First-principles data

Within HSE, Ni4BC (I422, tetragonal) (remark: doubtful) is found to have a ΔE_mix vs. I4/mcm Ni2B and I4/mcm Ni2C of 14.31 meV per atom.